Computed values

## AgAuAl2S4 in I-4
r2SCAN results
remark: doubtful: the cell and its end members may not have kept one structure
energy of mixing from AgAlS2 and AuAlS2 in the I-42d structure: -0.578 meV/atom